AlBO<sub>3</sub> [I-4m2]
functional: r²SCAN
net magnetic moment μ: 0.00 μB/atom

Ti3B [Cmcm]
functional: r²SCAN
net magnetic moment μ: 0.00 μB/atom

alpha-OTi
functional: r2SCAN+U
net magnetic moment μ: 0.00 μB/atom

VO2F [P1]
functional: r2SCANh
net magnetic moment μ: 0.00 μB/atom

Be<sub>2</sub>FO<sub>3</sub>Sb [R3]
functional: r2SCAN+rVV10
net magnetic moment μ: 0.00 μB/atom

C<sub>4</sub>GaNb<sub>6</sub> [Cmcm]
functional: r²SCAN
net magnetic moment μ: 0.00 μB/atom

SbSe<sub>3</sub> [R-3]
functional: r2SCAN+rVV10
net magnetic moment μ: 0.00 μB/atom

Al<sub>6</sub>MgNb<sub>6</sub>O<sub>18</sub> [R-3]
functional: r²SCAN
net magnetic moment μ: 0.00 μB/atom

H<sub>2</sub>MgMn<sub>2</sub>Na<sub>2</sub>P<sub>2</sub> [I4/mmm]
functional: r²SCAN
net magnetic moment μ: 0.00 μB/atom

VReOsGe [F-43m]
functional: r²SCAN
net magnetic moment μ: 0.00 μB/atom

Be<sub>3</sub>Co<sub>3</sub>Rh<sub>4</sub> [P4/mmm]
functional: PBEsol
net magnetic moment μ: 0.00 μB/atom

Al<sub>2</sub>C [P2<sub>1</sub>/c]
functional: r²SCAN
net magnetic moment μ: 0.00 μB/atom

Li<sub>3</sub>S<sub>4</sub>Sb [Pmn2<sub>1</sub>]
functional: r2SCANh
net magnetic moment μ: 0.00 μB/atom

CoGaNbS<sub>5</sub> [P-3m1]
functional: r2SCAN+rVV10
remark: the magnetic order is undecided
net magnetic moment μ: 0.09 μB/atom

Bi<sub>2</sub>FeTe<sub>5</sub> [C2/m]
functional: r2SCAN+rVV10
net magnetic moment μ: 0.00 μB/atom

cubic O<sub>2</sub>Zr
functional: r2SCAN+rVV10
net magnetic moment μ: 0.00 μB/atom

B<sub>10</sub>C<sub>2</sub>Ti<sub>7</sub> [R-3m]
functional: r²SCAN
net magnetic moment μ: 0.00 μB/atom

C<sub>3</sub>Ti<sub>2</sub>Zr [P-3m1]
functional: r²SCAN
net magnetic moment μ: 0.00 μB/atom

NbO<sub>3</sub>Y [P2<sub>1</sub>]
functional: r²SCAN
net magnetic moment μ: 0.00 μB/atom

CaSc<sub>2</sub>Si<sub>2</sub> [P4/mbm]
functional: r²SCAN
net magnetic moment μ: 0.00 μB/atom

MoO<sub>3</sub>Sr [P6<sub>3</sub>/mmc]
functional: r²SCAN
net magnetic moment μ: 0.00 μB/atom

BaZnSb2Te5 [Cmcm]
functional: HSEsol
net magnetic moment μ: 0.00 μB/atom

Rh2IrSn [Pmmn]
functional: r²SCAN
net magnetic moment μ: 0.00 μB/atom

ScIrS3 [P-1]
functional: r2SCAN+rVV10
net magnetic moment μ: 0.00 μB/atom